Simulation summary

compound & space group & method & average volume per atom [Å^3/atom] \\
\hline
NaLi$_3$MoO$_5$ & P$\bar{1}$, triclinic & r2SCAN+U & 10.0 \\